Simulation summary

Q: What does rev-vdW-DF2 give for C–H bond scission in C5H6* to give C5H5* and H* on Rh(100) (remark: not checked against measurements)?
A: The ΔE_rxn (species adsorbed separately) is -0.73 eV.

Task: estimate the RPBE//rev-vdW-DF2 result for the reaction Ir(CH2CH)(acac)* → Ir(acac)* + CH2CH* on Ir(100) (acac: acetylacetonate) (remark: this method puts whole depositions too far uphill).
Answer: ΔE_rxn (species adsorbed separately) -0.10 eV